DFT results

Formula & Symmetry & Theory & Formation energy per atom [eV atom⁻¹] \\
\hline
Cd$_{2}$PbS$_{2}$Te & I$\bar{4}$m2 & DFT-LDA & -0.41 \\
Na2MgHfTe4 & P2/m & PET-OMAD-S (machine-learned potential) & -0.87 \\